DFT results

The (100) face of Ba4Pt (space group P2/m) was studied in RPBE, where its adsorption energy of H by RPBE equals -0.467 eV, its adsorption energy of CO by RPBE equals -0.61 eV and its adsorption energy of H less that of CO by RPBE equals 0.15 eV.